Simulation summary

DFT-LDA gives Ti5NbSb2 [P-4m2] an average DOS within approximately ±0.4 eV of the Fermi level of 1.419 states/eV per atom. HSE06 hybrid DFT predicts that Sr2Au6Ge3 [P31m] has an average DOS within approximately ±0.4 eV of the Fermi level of 0.340 states/eV per atom. DFT (PBEsol) gives a (100) slab of Sr2Cu2ZnO2Se2 [I4/mmm] (6.0 Å film) an ionization potential (IP) of 3.51 eV. HSE06 hybrid DFT gives a sheet of TlCrO2Cl2 [Pmm2] (1 layer) a maximum atom-resolved spin moment of 2.927 Bohr magnetons. r2SCAN+rVV10 gives neutral V_Mn in Cs2TlMnCl6 [Fm-3m] (40-atom cell, from the pure elements) an energy of formation of 3.48 eV. r2SCAN meta-GGA predicts that Sr_In in InGaZnO4 [R3m] (1 in 4) has a total spin moment per cell of 1 Bohr magnetons and a maximum atom-resolved spin moment of 0.078 Bohr magnetons. HSE06 hybrid DFT gives a (010) slab of K5AuCl4 [C2/m] (4.4 Å film) an E_vac − E_CBM of 1.25 eV. DFT-LDA gives a sheet of MnGeCl4 [C2/m] (2 layers) a theoretical electronic band gap of 1.64 eV. DFT (PBEsol) gives a (001) slab of Ag2TeO3 [P21/c] (7.2 Å film) an E_vac − E_CBM of 3.60 eV. r2SCAN meta-GGA gives a (110) slab of V2RhPd2 [I4/mmm] (5.7 Å film) a surface formation energy of 2.39 J/m2. r2SCAN meta-GGA gives the (001) surface of ZrTaO4 [P21/c] (7.9 Å film) an average DOS within approximately ±0.2 eV of the Fermi level of 0.468 states/eV per atom. HSE06 hybrid DFT predicts that the (110) surface of La2Rh2Ga [Cmce] (5.1 Å film) has an average DOS within approximately ±0.2 eV of the Fermi level of 0.693 states/eV per atom. MEAM (force field) gives V5Co8 [R-3m] a bulk modulus B of 170 GPa. DFT (PBEsol) gives Ge_P in BaNi2P2O8 [R-3] (1 in 8) (remark: not the ground state) a cell parameter a of 4.785 Å, a c lattice constant of 23.35 Å, an average distance from the dopant site to its 4 nearest neighbors of 1.772 Å and a relative variation of the volume per atom of 1.106 %. PET-MAD-S 1.6 (machine-learned potential) predicts that neutral Zn_Hg (next to 1 S and 3 Se) in HgZn2S2Se [P3m1] (36-atom cell, from the pure elements) has an energy of formation of -1.61 eV. DFT (PBEsol) predicts that Pt2Ni2Cu5Al [C2] has a formation energy of -0.21 eV/atom. rev-vdW-DF2 predicts that a (100) slab of ZnGaSnSb3 [Imm2] (8.8 Å film) has a vacuum work function of 4.71 eV. DD-RSH-CAM predicts that neutral V_Si in Mg2GeSiO6 [P21/c] (40-atom cell) (remark: doubtful) has a theoretical max. energy gap near EF of 3.614 eV. r2SCAN meta-GGA gives neutral V_Ni in Ni (27-atom cell, from the pure elements) an energy of formation of 1.55 eV. Experimentally, Ni (fcc, Fm-3m) has a vacancy formation energy of 1.67 eV. HSE06 hybrid DFT gives As_N (next to 2 Sc and 4 Y) in Y3Sc2InN6 [P2/m] (1 in 12) a theoretical max. energy gap near EF of 1.223 eV and a theoretical energy of the lowest unoccupied state relative to the highest occupied state of 1.223 eV. PET-OMAD-S (machine-learned potential) gives V4ZnGeC2 [P-6m2] a bulk modulus B of 166 GPa. r2SCAN meta-GGA gives neutral Sc_Al in ScTiCu4Al2 [Fddd] (32-atom cell) an average nearest-neighbor outward relaxation at the defect site of 0.047 Å and a displacement d_max of the most displaced host atom of 0.093 Å. DFT (PBEsol) predicts that Fe6SiGe2 [P-62m] (remark: without LO-TO splitting) has a highest phonon wavenumber at q = 0 (without LO–TO splitting) of 424 cm^-1. r2SCAN meta-GGA predicts that a (001) slab of MoSn2O6 [P42/mnm] (9.7 Å film) has an ionization potential (IP) of 6.24 eV.